DFT results

Task: estimate the BLYP result for the (101̄0) surface plane of beryllium nitride in No. 194 (7.4 Å thin film) (remark: doubtful: it includes the strain energy of another functional's geometry).
Answer: surface energy γ 1.34 J/m²

Q: What does DFT-LDA give for the (112̄0) surface plane of B₅PAs₃Sb in No. 160 (3.4 Å thin film) (remark: doubtful: it includes the strain energy of another functional's geometry)?
A: The surface energy γ is 1.22 J/m².

Q: What does DFT (PBEsol) give for the (110) surface of RhPd5 in P4/mmm (3.9 Å film)?
A: The surface energy γ is 2.04 J/m².

Task: estimate the DFT (PBEsol) result for the (112̄0) surface plane of PbSnSSe in No. 160 (6.3 Å thin film) (remark: doubtful: the cells may differ in a second way, such as a distortion that only some of them made, so their differences needn't come from the stated change).
Answer: surface energy γ 0.48 J/m²

Q: What does MS-B86bl give for the (0 0 1) surface plane of HfIn₂ intermetallic in No. 141 (6.7 Å thin film) (remark: doubtful: it includes the strain energy of another functional's geometry)?
A: The surface energy γ is 1.22 J/m².

Task: estimate the DFT (PBEsol) result for the (110) surface of CeN in Fm-3m (5.3 Å film).
Answer: surface energy γ 2.03 J/m²

Task: estimate the DFT (PBEsol) result for the (1 0 0) surface plane of tantalum ruthenium arsenide Ta₂Ru₅As in No. 55 (13.5 Å thin film).
Answer: surface energy γ 2.90 J/m²

Q: What does PBEsol+SOC give for the (1 0 0) surface plane of cerium cobalt germanide CeCoGe₃ in No. 107 (6.4 Å thin film)?
A: The surface energy γ is 1.26 J/m².

Task: estimate the vdW-DF3-opt2 result for the (100) surface of AgCu7 in I4/mmm (9.1 Å film) (remark: doubtful: it includes the strain energy of another functional's geometry).
Answer: surface energy γ 1.63 J/m²

Task: estimate the BLYP result for the (001) surface of VSn in I4/mmm (14.8 Å film) (remark: doubtful: it includes the strain energy of another functional's geometry).
Answer: surface energy γ 0.29 J/m²

Q: What does SOGGA give for the (1 1 0) surface plane of Ag₅Al₂ intermetallic in No. 139 (10.8 Å thin film) (remark: doubtful: it includes the strain energy of another functional's geometry)?
A: The surface energy γ is 1.21 J/m².

Q: What does optB86b-vdW give for the (100) surface of LaPdNiGe2 in P4/nmm (4.2 Å film) (remark: doubtful: it includes the strain energy of another functional's geometry)?
A: The surface energy γ is 1.40 J/m².